Y₂Ge (P6̄2m) / DFT-r2SCAN / atomic volume 25.9 Å^3/atom
LaAgSn₂ (P4/nmm) / DFT-r2SCAN / spectral width of the hyperbolic regime 0.00 eV / absorptive part ε2 of the interband dielectric function averaged from 800 to 2500 nm 41
Tl₂CeSb₂S₆ (C2/m) / r²SCAN+rVV10 / conduction-band density-of-states effective mass 33 mₑ / effective density of states at the conduction band edge at room temperature 4.7e+21 cm^-3 / gap to the next-higher conduction band 0.09 eV / hole effective mass mp* 1.1 mₑ / m*_DOS,h 3.4 mₑ / 300 K effective density of valence-band states NV 1.6e+20 cm^-3
Sc₃ZnIn₃ (C2/m) / DFT-r2SCAN / first-neighbor distance r(Sc–Zn) 2.87 Å / first-neighbor distance r(Zn–In) 2.89 Å / first-neighbor distance r(Sc–In) 2.97 Å